{"formula": "monoclinic ZrO2", "sg": "P21/c", "case": "Sc_Zr-Sc_Zr complex", "xc": "DFT-HSE06", "remark": "shallow levels aren't counted", "highest stable charge [e]": 0, "lowest stable charge [e]": -2}
{"formula": "La6BO6N3", "sg": "Cmcm", "case": "neutral La vacancy, site 4c at 0 0.05 0.25, La-rich", "xc": "DFT-r2SCAN", "defect formation energy [eV]": 8.82}